## bare copper(111), reaction [C2H3O2]* + AlMe3 → Me* + [C2H3O2]AlMe2* (AlMe3 = trimethylaluminium) at a full inhibitor layer of acetic acid (bound by AcOH → C2H3O2* + ½ H2; 6.7 per nm²), 1.48 nm² cell
optB88-vdW//r2SCAN+rVV10 results
remark: not checked against measurements
reaction energy (from the separated reactants to the adsorbed products): -1.51 eV

## the reaction MoOCl4* + AlH3* → AlH3Cl* + MoOCl3* on Mo(110)
rev-vdW-DF2 results
remark: this method puts whole depositions too far uphill; a bond is so stretched that an adsorbate may be little more than its pieces
reaction energy (each species adsorbed separately): -0.56 eV

## the reaction Mo(CH3NCH2)* → Mo* + CH3NCH2* on Si-terminated tetragonal MoSi2(112)
optB88-vdW//rev-vdW-DF2 results
remark: this method puts whole depositions too far uphill
reaction energy (each species adsorbed separately): 0.77 eV

## the reaction Ti(NH)I3* + H* → Ti(NH)I2* + HI* on N/Ti-terminated TiN(100)
RPBE//rev-vdW-DF2 results
remark: this method puts whole depositions too far uphill
reaction energy (each species adsorbed separately): 1.32 eV

## a-SiO₂ with a surface OH coverage of 4.1 per nm², reaction O-H* + Mo(NtBu)2(NMe2)2 → O-Mo(NtBu)2(NMe2)* + HNMe2 (Mo(NtBu)2(NMe2)2 = bis(tert-butylimido)bis(dimethylamido)molybdenum) at a full inhibitor layer of butylphosphonic acid (bound by BuPO3H2 + OH* → PC4H10O3* + H2O; 3.4 per nm²), less one molecule per cell,, 1.45 nm² cell
rev-vdW-DF2//r2SCAN+rVV10 results
remark: not checked against measurements; one patch of a glass that a learned potential made; the slab has a lower form
reaction energy (from the separated reactants to the adsorbed products): 0.11 eV
reaction energy (from the separated reactants to the separated products): 1.17 eV

## Ir(CH₂CHCH₂)₂(CH₂CHCH)* dissociation into Ir(CH₂CHCH₂)₂* and CH₂CHCH* on Ir(211)
optB88-vdW//rev-vdW-DF2 results
remark: this method puts whole depositions too far uphill
reaction energy (each species adsorbed separately): -0.75 eV

## clean (110) surface of GaSb, reaction In (adatom) + Ga (top layer) → In (top layer) + Ga (adatom) (an adatom's exchange into the top layer), 1.58 nm² cell
RPBE//r2SCAN+rVV10 results
remark: not checked against measurements
reaction energy: 0.33 eV

## the reaction COOH* → COH* + O* on Ru(0001)
optB88-vdW//rev-vdW-DF2 results
remark: not checked against measurements
reaction energy (each species adsorbed separately): -0.76 eV

## pristine rutile TiO₂(110), etch step *OH + *OH → *O + H2O(g) (H2O forming from OH and a neighbouring OH; once the site has reacted with 2 HF), 1.15 nm² cell
RPBE//r2SCAN+rVV10 results
remark: not checked against measurements; sensitive to the slab's thickness; the initial surface may have a lower form
reaction energy (to the separated products): 1.02 eV
reaction energy (to the adsorbed products, before desorption): 0.29 eV

## the reaction Ti(CH3)2* → Ti(CH3)* + CH3* on Si-terminated C49-TiSi2(021) (axes a < c < b)
RPBE//rev-vdW-DF2 results
remark: this method puts whole depositions too far uphill; a bond is so stretched that an adsorbate may be little more than its pieces
reaction energy (each species adsorbed separately): -0.60 eV

## the reaction SiH2* → SiH* + H* on Ni(111)
rev-vdW-DF2 results
remark: not checked against measurements
reaction energy (each species adsorbed separately): -0.33 eV

## dissociation of adsorbed SiHF₃ into SiF₃* and H* on Si-terminated t-WSi₂(112) (tetragonal)
RPBE//rev-vdW-DF2 results
remark: not checked against measurements
reaction energy (each species adsorbed separately): -1.07 eV